DFT results

At the r²SCAN with HSE06 band edges level, an interstitial hydrogen atom in LiBeN (P2₁/c) (optimal growth conditions for forming the defect) shows a defect formation energy of the +1 charge state for EF at the valence band edge of -0.61 eV and a defect formation energy of the -1 charge state for EF at the valence band edge of 4.13 eV.
According to DD-RSH-CAM, an interstitial hydrogen atom in Mg₃TeSe₂ (Cc) has a trap level Et − Ev (-/+) of 2.02 eV and a trap depth Ec − Et (-/+) of 2.02 eV.
At the r²SCAN+rVV10 level, ordered Mg₀.₂₅Cd₀.₂₅Zn₀.₅Te (110) (I4̄2m) (terminated by Zn₂Te₂ over MgCdTe₂ and, on the other side, terminated by MgCdTe₂ over Zn₂Te₂) shows a γ_avg of 0.42 J/m2 and a mean tensile surface stress τ (in-plane average) of 0.3 N/m.
According to r²SCAN, the (101) surface of Ti3Cu4 (I4/mmm) (ending in half a plane of Ti over Cu and Ti) has an E_vac − EF of 3.68 eV.